When RhNiW (No. 38) (1 + 1 superlattice) is calculated with MS-PBEl, the DOS near EF (about ±0.4 eV) is 0.685 states/eV per atom.
We ran DFT (PBEsol) on PtNiPd₂Si₂ (No. 25) (3 + 3 superlattice) and found that its DOS near EF (about ±0.4 eV) is 0.217 states/eV per atom.
When In₄RhCo (No. 47) (1 + 1 superlattice) is calculated with vdW-DF3-opt2, the DOS near EF (about ±0.4 eV) is 0.602 states/eV per atom.
When IrPtSi2 (Pmc21) (1 + 1 superlattice) is calculated with vdW-DF3-opt1, the DOS near EF (about ±0.4 eV) is 0.167 states/eV per atom.
We ran r2SCAN meta-GGA on InMg₂Pt₃ (No. 123) and found that its DOS near EF (about ±0.4 eV) is 0.264 states/eV per atom.
When ordered Ta₀.₅Nb₀.₅S₂ (No. 156) (4 + 4 superlattice) is calculated with HSE06+D3(BJ), the DOS near EF (about ±0.4 eV) is 0.434 states/eV per atom.
When B2 GaCo is calculated with PBEsol+SOC, the DOS near EF (about ±0.4 eV) is 0.622 states/eV per atom.
We ran LDA+SOC on Cr3Si-type PtV₃ and found that its DOS near EF (about ±0.4 eV) is 1.273 states/eV per atom.
We ran r2SCAN meta-GGA on BiGd₄SbO₄ (No. 59) (2 + 2 superlattice) and found that its DOS near EF (about ±0.4 eV) is 0.126 states/eV per atom, its spin polarization near EF is -3.31 %, its Voigt–Reuss–Hill shear modulus is 35.01 GPa, its isotropic Young's modulus in the Voigt–Reuss–Hill (VRH) scheme is 90.78 GPa, its max. atomic spin moment ms is 6.911 Bohr magnetons and its isotropic Poisson ratio (VRH) is 0.297.
When BaSi2 (P6/mmm) is calculated with DFT (PBEsol), the DOS near EF (about ±0.4 eV) is 0.518 states/eV per atom, the Voigt–Reuss–Hill shear modulus is 28.78 GPa, the isotropic Young's modulus in the Voigt–Reuss–Hill (VRH) scheme is 73.76 GPa, the C11 is 84.33 GPa, the C12 is 53.91 GPa and the C13 is 32.94 GPa.
We ran r2SCAN meta-GGA on GaFeMn₂ (No. 123) (remark: doubtful: it relaxed to a cell whose proportions differ from the given one's by over 8%) and found that its DOS near EF (about ±0.4 eV) is 0.609 states/eV per atom, its spin polarization near EF is -55.16 % and its max. atomic spin moment ms is 3.437 Bohr magnetons.
We ran AM05 on ordered SrNiCuSi₀.₅Ge₀.₅ (No. 156) (1 + 1 superlattice) and found that its DOS near EF (about ±0.4 eV) is 0.480 states/eV per atom.